RuCoNi2Si8 (space group Fmmm), Zn substituting for Ni, 1 in 4 by r²SCAN-L → DOS within ~0.4 eV of EF 0.247 states/eV per atom
Ti2MgO4 (space group Fd-3m, No. 227), Mn_Ti defect, doped with 6.25% manganese by vdW-DF2 (remark: doubtful: the cells may differ in a second way, such as a distortion that only some of them made, so their differences needn't come from the stated change) → DOS within ~0.4 eV of EF 0.525 states/eV per atom, electron spin polarization in an energy window around EF 16.80 %
Ga2Rh4La3 (space group C2/m, No. 12), neutral Rh_Ga defect, 27 atoms per supercell by PBEsol → DOS within ~0.4 eV of EF 0.640 states/eV per atom
Pd7Fe (space group Fmmm, No. 69) by WC → DOS within ~0.4 eV of EF 1.117 states/eV per atom, electron spin polarization in an energy window around EF -20.44 %, maximum local spin moment 3.319 μ_B
MoSi2-type PdTi2 (space group I4/mmm, No. 139), Mg_Pd defect, substituted fraction x = 1/9 by N12 → DOS within ~0.4 eV of EF 0.893 states/eV per atom
Ga7Au2Ca3 (space group C2/m, No. 12), Y_Ca defect (16-fold site), substituted fraction x = 1/9 by HSE06 → DOS within ~0.4 eV of EF 0.295 states/eV per atom
Zn5PdMg2 (space group I4/mmm, No. 139) by r2SCAN → DOS within ~0.4 eV of EF 0.291 states/eV per atom
Ir3ZrB4 (space group P6_3/m, No. 176) by r2SCAN → DOS within ~0.4 eV of EF 0.255 states/eV per atom